{"formula": "CH3 adsorbed on OH-terminated amorphous SiO2 (4.1 OH nm⁻²)", "case": "adsorbed without dissociation, 0.69/nm²", "xc": "r2SCAN+rVV10", "remark": "one small patch, and a learned potential made the glass; the surface is metastable, as it has a lower form", "deformation energy of the surface [eV]": 0.00, "deformation energy of the adsorbate [eV]": 0.00, "interaction energy of the deformed adsorbate and surface [eV]": -0.13, "nonlocal dispersion term of the adsorption energy [eV]": -0.09, "zero-point energy change on adsorption [eV]": 0.02, "highest harmonic wavenumber of the adsorbate [cm-1]": 3292}